Q: What does r2SCAN give for Cu3Zn5 [Cmmm, #65] (lattice fixed to that of Pt3Zn5)?
A: The average nearest-neighbour interatomic distance is 2.632 Å and the average Cu-site bond length (first coordination sphere) is 2.758 Å.

Q: What does HSE06 give for LuAlTa2O8 [P2/m, #10] (lattice fixed to that of ScAlTa2O8)?
A: The average nearest-neighbour interatomic distance is 1.943 Å and the average nearest-neighbor distance at the 6-coordinate Lu site is 2.157 Å.

Q: What does r2SCAN give for CdHg2S3 [Imm2] (on the lattice of MgHg2S3)?
A: The average nearest-neighbour interatomic distance is 2.518 Å and the average nearest-neighbor distance at the 4-coordinate Cd site is 2.511 Å.

Task: estimate the r2SCAN result for Ge2Si [P3m1, #156] (-2.25% biaxial strain in (0001), no Poisson relaxation).
Answer: average nearest-neighbour interatomic distance 2.375 Å, d_min(Si–first shell) 2.369 Å and first-shell Si bond distance (max.) 2.386 Å